DFT results

According to r²SCAN, Ni2Si3 (P63/mmc) has an elastic constant (C11) of 255 GPa, an elastic constant (C12) of 180 GPa, an elastic constant (C13) of 82.5 GPa, an elastic constant (C33) of 354 GPa and an elastic constant (C44) of 95.6 GPa.